tetragonal Ni4Ta in I4/m, tetragonal by MACE-MPA-0 (machine-learned potential) (remark: without LO-TO splitting) -> highest phonon wavenumber at q = 0 (without LO–TO splitting) 209 cm⁻¹